First-principles data

## SrNi2Ga2 (P4/nmm, No. 129)
DFT (PBEsol) results
lowest zone-centre optic mode frequency (negative when imaginary): 54.30 cm^-1

## Ba2OHI (C2/m, No. 12)
MACE-MPA-0 (machine-learned potential) results
lowest zone-centre optic mode frequency (negative when imaginary): 37.35 cm^-1

## ZnTa2O6 (P42/mnm)
MACE-MPA-0 (machine-learned potential) results
lowest zone-centre optic mode frequency (negative when imaginary): 41.18 cm^-1

## La2ScZn (P4mm)
DFT (PBEsol) results
lowest zone-centre optic mode frequency (negative when imaginary): 65.39 cm^-1

## La3Pd2CuIn3 (P-62m, No. 189)
PET-OMAD-S (machine-learned potential) results
lowest zone-centre optic mode frequency (negative when imaginary): 71.84 cm^-1

## TiNb2Mo4Al (R-3m, No. 166)
PET-OMat-S (machine-learned potential) results
lowest zone-centre optic mode frequency (negative when imaginary): 103.1 cm^-1

## Co5Si (P4/mmm)
DFT (PBEsol) results
lowest zone-centre optic mode frequency (negative when imaginary): 137.9 cm^-1

## NbW4Mo2 (Fmm2, No. 42)
DFT (PBEsol) results
lowest zone-centre optic mode frequency (negative when imaginary): 51.93 cm^-1

## Pd8CuGe2 (Immm, No. 71)
PET-OMat-S (machine-learned potential) results
lowest zone-centre optic mode frequency (negative when imaginary): 77.53 cm^-1

## La2OSe2 (Cmc2_1, No. 36)
DFT (PBEsol) results
lowest zone-centre optic mode frequency (negative when imaginary): 61.58 cm^-1

## LaIrSb (P-62m)
MACE-MPA-0 (machine-learned potential) results
lowest zone-centre optic mode frequency (negative when imaginary): 50.90 cm^-1

## SrNiAgGe (P4/nmm, No. 129)
PET-OMat-S (machine-learned potential) results
lowest zone-centre optic mode frequency (negative when imaginary): 41.40 cm^-1

## MgSnZn2O4 (Cm, No. 8)
DFT (PBEsol) results
lowest zone-centre optic mode frequency (negative when imaginary): 62.92 cm^-1

## KMnVF6 (P312, No. 149)
DFT (PBEsol) results
lowest zone-centre optic mode frequency (negative when imaginary): -555.0 cm^-1

## Pd6AuZn2 (Fmmm, No. 69)
MACE-MPA-0 (machine-learned potential) results
lowest zone-centre optic mode frequency (negative when imaginary): 70.74 cm^-1

## Cs2TeI4 (I4/mmm, No. 139)
SevenNet-l3i5 (machine-learned potential) results
lowest zone-centre optic mode frequency (negative when imaginary): 23.91 cm^-1

## In4S3Se3 (C2)
DFT (PBEsol) results
lowest zone-centre optic mode frequency (negative when imaginary): 49.12 cm^-1

## TlMnAsI6 (P312, No. 149)
PET-OMat-S (machine-learned potential) results
lowest zone-centre optic mode frequency (negative when imaginary): 22.66 cm^-1

## Fe7Co2 (P-3m1, No. 164)
PET-OMat-S (machine-learned potential) results
lowest zone-centre optic mode frequency (negative when imaginary): 141.8 cm^-1

## Ru2Ir3Co2 (C2/m)
DFT (PBEsol) results
lowest zone-centre optic mode frequency (negative when imaginary): 98.75 cm^-1

## CaYCu2Ga4 (Amm2, No. 38)
DFT (PBEsol) results
lowest zone-centre optic mode frequency (negative when imaginary): 91.59 cm^-1

## Fe4Pt5Ni4 (I4/m, No. 87)
PET-OMat-S (machine-learned potential) results
lowest zone-centre optic mode frequency (negative when imaginary): 85.19 cm^-1

## Cd3Zn2S3Te2 (I-4m2, No. 119)
Stillinger-Weber (force field) results
lowest zone-centre optic mode frequency (negative when imaginary): 54.27 cm^-1

## Sc2Ni6Si (C2/m, No. 12)
DFT (PBEsol) results
lowest zone-centre optic mode frequency (negative when imaginary): 93.16 cm^-1